Compound	Space group	System	Functional	Electron work function [eV]
RhCoBeO4(101) surface	P4_122, #91	no spin	r²SCAN	4.57
Ir2GaO6(110) surface	P4_2/mnm, #136	-	r²SCAN	6.42
W3TaHf2(01-12) surface	R-3m, #166	-	r²SCAN	3.82
AlNi5Ge(101) surface	P4/mmm, #123	-	r²SCAN	4.40
ScMo2N4	Pnnm	(210) surface	r²SCAN	4.75
MoB	I41/amd	(110) surface	r²SCAN	4.73
Mo3LiB8(31-2) surface	C2/m, #12	-	r²SCAN	4.57
LiPd2Al	I4/mmm	(100) surface	r2SCAN+rVV10	4.21
La3RhC4	Immm	(103) surface	r2SCAN+rVV10	2.44
Cu2RuNi9(20-21) surface	P-3m1, #164	-	r²SCAN	4.94
Cu2MgSi2(114) surface	I4/mmm, #139	-	r²SCAN	4.62
GaEu3O(101) surface	P4/mbm, #127	-	r²SCAN	2.55